First-principles data

Q: What does PBE0-D3(BJ)/SMD//B3LYP-D4 with no outer waters give for the reaction of [Zn(H2O)6]²⁺ with C3H2O4²⁻ in water to give [Zn(C3H2O4)(H2O)4] and 2 H2O (ligand, in any protonation state: malonate) (remark: the same calculation in ωB97M-V/SMD missed its lab check; the method's mean absolute error on like measurements is 8.8 log units)?
A: The log10 of the stability constant at 25 °C is 13.1.

Task: estimate the LC-ωPBE-D3(BJ)/SMD//B3LYP-D4 with no outer waters result for the reaction [Ga(H2O)6]³⁺ + C2H3O3⁻ ⇌ [Ga(C2H3O3)(H2O)4]²⁺ + 2 H2O in aqueous solution (ligand, in any protonation state: glycolate) (remark: the same calculation in ωB97M-V/SMD missed its lab check; the method's mean absolute error on like measurements is 8.8 log units).
Answer: log10 of the stability constant at 25 °C 12.5

Q: What does LC-ωPBE-D3(BJ)/SMD//B3LYP-D4 with no outer waters give for the formation of [Cu(C6H4N3)(H2O)] and 3 H2O from [Cu(H2O)4]⁺ and C6H4N3⁻ in aqueous solution (ligand, in any protonation state: benzotriazole) (remark: the same calculation in ωB97M-V/SMD missed its lab check; the method's mean absolute error on like measurements is 8.8 log units)?
A: The log10 of the stability constant at 25 °C is 14.4.

Q: What does PBE0-D3(BJ)/SMD//B3LYP-D4 with no outer waters give for the aqueous equilibrium [Fe(H2O)6]³⁺ + C2H3O3⁻ ⇌ [Fe(C2H3O3)(H2O)4]²⁺ + 2 H2O (ligand, in any protonation state: glycolate) (remark: the same calculation in ωB97M-V/SMD missed its lab check; the method's mean absolute error on like measurements is 8.8 log units)?
A: The log10 of the stability constant at 25 °C is 14.7.

Q: What does LC-ωPBE-D3(BJ)/SMD//B3LYP-D4 with no outer waters give for the complexation equilibrium [Ni(H2O)6]²⁺ + SO3²⁻ ⇌ [Ni(SO3)(H2O)5] + H2O in water (ligand, in any protonation state: sulfite) (remark: the same calculation in ωB97M-V/SMD missed its lab check; the method's mean absolute error on like measurements is 8.8 log units)?
A: The log10 of the stability constant at 25 °C is 17.0.

Task: estimate the ωB97M-V/C-PCM//B3LYP-D4 with no outer waters result for the aqueous equilibrium [Mn(H2O)6]³⁺ + NH3 ⇌ [Mn(NH3)(H2O)5]³⁺ + H2O (remark: the same calculation in ωB97M-V/SMD missed its lab check).
Answer: log10 of the stability constant at 25 °C 13.1

Q: What does r2SCAN-D4/SMD//B3LYP-D4 with no outer waters give for the aqueous equilibrium [AuCl3(H2O)] + Cl⁻ ⇌ [AuCl4]⁻ + H2O (remark: the same calculation in ωB97M-V/SMD missed its lab check; the method's mean absolute error on like measurements is 8.8 log units)?
A: The log10 of the stability constant at 25 °C is 17.0.

Q: What does ωB97M-V/C-PCM//B3LYP-D4 with no outer waters give for [Pt(H2O)4]²⁺ + NO3⁻ = [Pt(NO3)(H2O)3]⁺ + H2O (aqueous) (ligand, in any protonation state: nitrate) (remark: the same calculation in ωB97M-V/SMD missed its lab check)?
A: The log10 of the stability constant at 25 °C is 9.6.

Q: What does LC-ωPBE-D3(BJ)/SMD//B3LYP-D4 with no outer waters give for the reaction [MnCl2(H2O)4] + Cl⁻ ⇌ [MnCl3(H2O)2]⁻ + 2 H2O in aqueous solution (remark: the same calculation in ωB97M-V/SMD missed its lab check; the method's mean absolute error on like measurements is 8.8 log units)?
A: The log10 of the stability constant at 25 °C is 7.9.

Q: What does ωB97M-V/C-PCM//B3LYP-D4 with no outer waters give for the aqueous equilibrium [Ga(H2O)6]³⁺ + I⁻ ⇌ [GaI(H2O)5]²⁺ + H2O (remark: the same calculation in ωB97M-V/SMD missed its lab check)?
A: The log10 of the stability constant at 25 °C is 8.4.

Q: What does LC-ωPBE-D3(BJ)/SMD//B3LYP-D4 with no outer waters give for the aqueous equilibrium [NiF2(H2O)4] + F⁻ ⇌ [NiF3(H2O)3]⁻ + H2O (remark: the same calculation in ωB97M-V/SMD missed its lab check; the method's mean absolute error on like measurements is 8.8 log units)?
A: The log10 of the stability constant at 25 °C is 6.9.

Task: estimate the LC-ωPBE-D3(BJ)/SMD//B3LYP-D4 with no outer waters result for the reaction [Ga(H2O)6]³⁺ + C3H4N2 ⇌ [Ga(C3H4N2)(H2O)5]³⁺ + H2O in aqueous solution (ligand, in any protonation state: pyrazole) (remark: the same calculation in ωB97M-V/SMD missed its lab check; the method's mean absolute error on like measurements is 8.8 log units).
Answer: log10 of the stability constant at 25 °C 4.5

Task: estimate the ωB97M-V/SMD//B3LYP-D4 with no outer waters result for the aqueous-phase ligand substitution step [Zn(H2O)6]²⁺ + N2H4 ⇄ [Zn(N2H4)(H2O)5]²⁺ + H2O (ligand, in any protonation state: hydrazine) (remark: this method missed its lab check; the method's mean absolute error on like measurements is 8.1 log units).
Answer: log10 of the stability constant at 25 °C 3.5 and standard-state reaction Gibbs free energy (25 °C) -19.9 kJ/mol

Q: What does LC-ωPBE-D3(BJ)/SMD//B3LYP-D4 with no outer waters give for the reaction [Co(NH3)3(H2O)3]³⁺ + NH3 ⇌ [Co(NH3)4(H2O)2]³⁺ + H2O in aqueous solution (remark: the same calculation in ωB97M-V/SMD missed its lab check; the method's mean absolute error on like measurements is 8.8 log units; a species may have a lower form)?
A: The log10 of the stability constant at 25 °C is 10.0.

Q: What does LC-ωPBE-D3(BJ)/SMD//B3LYP-D4 with no outer waters give for the reaction [Ni(H2O)6]²⁺ + C2H4NO2⁻ ⇌ [Ni(C2H4NO2)(H2O)4]⁺ + 2 H2O in aqueous solution (ligand, in any protonation state: glycinate) (remark: the same calculation in ωB97M-V/SMD missed its lab check; the method's mean absolute error on like measurements is 8.8 log units)?
A: The log10 of the stability constant at 25 °C is 17.1.

Task: estimate the ωB97M-V/SMD//B3LYP-D4 with 12 explicit outer waters plus a DLPNO-CCSD(T) correction found without them result for the substitution of Cl⁻ for H2O in [PdCl(H2O)3]⁺ to form [PdCl2(H2O)2] in aqueous solution (remark: the same calculation in ωB97M-V/SMD missed its lab check; the method's mean absolute error on like measurements is 2.3 log units).
Answer: log10 of the stability constant at 25 °C 4.5